Q: What does DFT (LDA) give for CdPtAgAu5 (Immm)?
A: The computed band gap is 0.00 eV.